First-principles data

gaseous La(SMe)3, name: tris(methanethiolato)lanthanum by binary-encounter-Bethe (BEB) theory on G0W0 levels//ωB97X-D3(BJ) (remark: not checked against measurements) → electron-impact total ionization cross section (TICS) at 70 eV 28.6 Å², electron-impact total ionization cross section (TICS) at 100 eV 26.7 Å², electron-impact total ionization cross section (TICS) at 200 eV 20.1 Å², electron-impact total ionization cross section (TICS) at 500 eV 11.3 Å², electron-impact total ionization cross section (TICS) at 1000 eV 6.71 Å²
gaseous 1-C6H12, name: 1-hexene by binary-encounter-Bethe (BEB) theory on G0W0 levels//ωB97X-D3(BJ) (remark: not checked against measurements) → electron-impact total ionization cross section (TICS) at 70 eV 17.0 Å², electron-impact total ionization cross section (TICS) at 100 eV 16.5 Å², electron-impact total ionization cross section (TICS) at 200 eV 12.9 Å², electron-impact total ionization cross section (TICS) at 500 eV 7.50 Å², electron-impact total ionization cross section (TICS) at 1000 eV 4.52 Å²
gaseous S(NEtMe)2, name: bis(ethylmethylamido)sulfur by binary-encounter-Bethe (BEB) theory on G0W0 levels//ωB97X-D3(BJ) (remark: not checked against measurements) → electron-impact total ionization cross section (TICS) at 70 eV 26.9 Å², electron-impact total ionization cross section (TICS) at 100 eV 26.0 Å², electron-impact total ionization cross section (TICS) at 200 eV 20.4 Å², electron-impact total ionization cross section (TICS) at 500 eV 11.8 Å², electron-impact total ionization cross section (TICS) at 1000 eV 7.14 Å²
gaseous GaBr, name: gallium monobromide by binary-encounter-Bethe (BEB) theory on G0W0 levels//ωB97X-D3(BJ) (remark: not checked against measurements) → electron-impact total ionization cross section (TICS) at 70 eV 7.96 Å², electron-impact total ionization cross section (TICS) at 100 eV 7.45 Å², electron-impact total ionization cross section (TICS) at 200 eV 5.75 Å², electron-impact total ionization cross section (TICS) at 500 eV 3.47 Å², electron-impact total ionization cross section (TICS) at 1000 eV 2.17 Å²
gaseous BMe2(NC4H8), name: dimethyl(pyrrolidino)borane by binary-encounter-Bethe (BEB) theory on G0W0 levels//ωB97X-D3(BJ) (remark: not checked against measurements) → electron-impact total ionization cross section (TICS) at 70 eV 21.8 Å², electron-impact total ionization cross section (TICS) at 100 eV 21.2 Å², electron-impact total ionization cross section (TICS) at 200 eV 16.6 Å², electron-impact total ionization cross section (TICS) at 500 eV 9.68 Å², electron-impact total ionization cross section (TICS) at 1000 eV 5.85 Å²
gaseous SiH2(iPr), name: dihydrido(isopropyl)silicon by binary-encounter-Bethe (BEB) theory on G0W0 levels//ωB97X-D3(BJ) (remark: not checked against measurements) → electron-impact total ionization cross section (TICS) at 70 eV 13.4 Å², electron-impact total ionization cross section (TICS) at 100 eV 12.7 Å², electron-impact total ionization cross section (TICS) at 200 eV 9.73 Å², electron-impact total ionization cross section (TICS) at 500 eV 5.53 Å², electron-impact total ionization cross section (TICS) at 1000 eV 3.31 Å²
gaseous Zr(NHMe)(OMe)3, name: trimethoxo(methylamido)zirconium by binary-encounter-Bethe (BEB) theory on G0W0 levels//ωB97X-D3(BJ) (remark: not checked against measurements) → electron-impact total ionization cross section (TICS) at 70 eV 25.6 Å², electron-impact total ionization cross section (TICS) at 100 eV 25.3 Å², electron-impact total ionization cross section (TICS) at 200 eV 20.5 Å², electron-impact total ionization cross section (TICS) at 500 eV 12.3 Å², electron-impact total ionization cross section (TICS) at 1000 eV 7.48 Å²
gaseous GeH3(SMe), name: (methanethiolato)germane by binary-encounter-Bethe (BEB) theory on G0W0 levels//ωB97X-D3(BJ) (remark: not checked against measurements) → electron-impact total ionization cross section (TICS) at 70 eV 12.0 Å², electron-impact total ionization cross section (TICS) at 100 eV 11.2 Å², electron-impact total ionization cross section (TICS) at 200 eV 8.37 Å², electron-impact total ionization cross section (TICS) at 500 eV 4.67 Å², electron-impact total ionization cross section (TICS) at 1000 eV 2.77 Å²